Calculated properties

BeCdSn2As4 (space group I-42m), (102) surface
functional: RPBE
adsorption energy of atomic oxygen at the GGA-RPBE level: -0.05 eV
adsorption energy of CO calculated with the RPBE functional: -0.52 eV
O adsorption energy minus CO adsorption energy (RPBE): 0.47 eV

La2NiRh(0 0 1) surface (space group Amm2, orthorhombic)
functional: RPBE
adsorption energy of atomic oxygen at the GGA-RPBE level: -1.63 eV
adsorption energy of OH calculated with the RPBE functional: -1.41 eV
O adsorption energy minus OH adsorption energy (RPBE): -0.21 eV

D019 Mn3Ga(10-10) surface (space group P63/mmc, hexagonal)
functional: RPBE
adsorption energy of atomic oxygen at the GGA-RPBE level: -0.92 eV
adsorption energy of atomic nitrogen at the GGA-RPBE level: -1.22 eV
nitrogen adsorption energy minus oxygen adsorption energy calculated with the RPBE functional: -0.304 eV

PrCo4B (space group P6/mmm), (11-22) surface
functional: RPBE
adsorption energy of atomic oxygen at the GGA-RPBE level: -1.36 eV